DFT results

- Ti5SnN6 [C2/m], +4.5% biaxial strain in the (001) plane: r2SCAN meta-GGA density of states within about 0.4 eV of the Fermi level 0.542 states/eV per atom
- hexagonal Laves phase Fe2Hf: SCAN density of states within about 0.4 eV of the Fermi level 0.564 states/eV per atom, spin polarisation near the Fermi level -8.81 %, largest spin moment on one atom 2.398 μB
- TaNb5As6 [P-6m2]: r2SCAN meta-GGA density of states within about 0.4 eV of the Fermi level 0.237 states/eV per atom
- Al2TaTi [P3m1]: DFT-LDA density of states within about 0.4 eV of the Fermi level 0.853 states/eV per atom
- AlCd2Ca2As [P-6]: r2SCAN meta-GGA density of states within about 0.4 eV of the Fermi level 0.246 states/eV per atom
- NbHf2TiO8 [P2], ε_[010] = +1.5%, uniaxial: DFT (PBE) (remark: doubtful: the average over energy may be far from the value at the Fermi level itself, and can even change the other way) density of states within about 0.4 eV of the Fermi level 0.316 states/eV per atom, spin polarisation near the Fermi level 59.12 %
- ordered Si2.5Ge0.5P4 [Pm]: DFT (PBE) density of states within about 0.4 eV of the Fermi level 0.134 states/eV per atom
- TaHfC2 [C2/m], ordered P4/mmm structure: RPBE density of states within about 0.4 eV of the Fermi level 0.266 states/eV per atom
- MoSnTi2S8 [C2/m], +5.4% [010]/[100] shear strain: DFT (PBE) density of states within about 0.4 eV of the Fermi level 0.407 states/eV per atom
- Nb5N6 [P6_3/mcm]: DFT (PBEsol) (remark: doubtful) density of states within about 0.4 eV of the Fermi level 0.283 states/eV per atom
- Co4YB [P6/mmm], non-spin-polarized: revPBE density of states within about 0.4 eV of the Fermi level 1.484 states/eV per atom
- As4SeO [Pc], at 4 GPa: rev-vdW-DF2 density of states within about 0.4 eV of the Fermi level 0.317 states/eV per atom
- EuZnAlP2 [Cm]: DFT (PBEsol) (remark: doubtful) density of states within about 0.4 eV of the Fermi level 0.492 states/eV per atom, spin polarisation near the Fermi level 47.22 %
- ReMo3S4Se4 [Pm]: DFT (PBE) density of states within about 0.4 eV of the Fermi level 0.271 states/eV per atom
- Th2P2SeS [P21/m]: DFT-LDA density of states within about 0.4 eV of the Fermi level 0.266 states/eV per atom
- Cr2CsO6 [Fd-3m], constrained to the CsMo2O6 lattice: optB86b-vdW density of states within about 0.4 eV of the Fermi level 0.480 states/eV per atom, spin polarisation near the Fermi level 76.32 %, largest spin moment on one atom 0.685 μB
- Cu5SnO6 [P3m1]: DFT (PBE) density of states within about 0.4 eV of the Fermi level 0.982 states/eV per atom
- Si6C5Ge [Cm]: DFT-LDA density of states within about 0.4 eV of the Fermi level 0.079 states/eV per atom
- GaAlZr10Sb6 [P-31m]: LAK density of states within about 0.4 eV of the Fermi level 0.432 states/eV per atom
- FePtNi6 [Cmcm]: r2SCAN meta-GGA density of states within about 0.4 eV of the Fermi level 0.871 states/eV per atom, spin polarisation near the Fermi level -64.57 %, largest spin moment on one atom 3.168 μB
- ZnAuMn2 [P4/mmm], +2% strain along [110], no Poisson relaxation: DFT (PBEsol) density of states within about 0.4 eV of the Fermi level 0.668 states/eV per atom, largest spin moment on one atom 3.383 μB, energy relative to the unstrained cell 3.979 meV/atom, uniaxial stress, positive in tension 4.382 GPa
- Co2NiTe4 [Fd-3m]: MS2 density of states within about 0.4 eV of the Fermi level 0.430 states/eV per atom
- Al2Ta3Ti3C4 [P-3m1], (11-20)-plane biaxial strain: -1.6%: DFT (PBEsol) density of states within about 0.4 eV of the Fermi level 0.289 states/eV per atom
- Mo5TiN6 [C2/m]: rVV10 density of states within about 0.4 eV of the Fermi level 0.405 states/eV per atom
- HfMoN2 [P3m1]: DFT-LDA density of states within about 0.4 eV of the Fermi level 0.360 states/eV per atom
- Ruddlesden-Popper Fe2Sr3O6 [I4/mmm], under biaxial strain of +2.4% in the (110) plane, other dimensions fixed: DFT (PBE) (remark: doubtful) density of states within about 0.4 eV of the Fermi level 0.320 states/eV per atom, spin polarisation near the Fermi level -58.92 %
- quadruple perovskite Ru4Cu3SrO12: DFT (PBEsol) density of states within about 0.4 eV of the Fermi level 0.803 states/eV per atom, largest spin moment on one atom 0.000 μB
- TaSi6C5Ge2 [R3m]: r2SCAN+rVV10 density of states within about 0.4 eV of the Fermi level 0.270 states/eV per atom
- Re4S3Se2Te3 [P3m1]: PBE+D3(BJ) density of states within about 0.4 eV of the Fermi level 0.762 states/eV per atom
- Ti3AlC2 [P63/mmc], +3% uniaxial strain along [0001], other dimensions held: DFT (PBEsol) density of states within about 0.4 eV of the Fermi level 0.342 states/eV per atom, energy relative to the unstrained cell 10.04 meV/atom, uniaxial stress, positive in tension 8.508 GPa
- BiIn [Pmmn]: PBE+D4 density of states within about 0.4 eV of the Fermi level 0.482 states/eV per atom, shear modulus (Hill average) 18.52 GPa, Young's modulus (Hill average) 49.26 GPa, Poisson's ratio (Hill average) 0.330, longitudinal speed of sound in a polycrystal 2.838 km/s, transverse speed of sound in a polycrystal 1.430 km/s
- NbW3S4Te4 [P3m1], (0001)-plane biaxial strain: +2.4%: DFT-LDA (remark: doubtful) density of states within about 0.4 eV of the Fermi level 0.244 states/eV per atom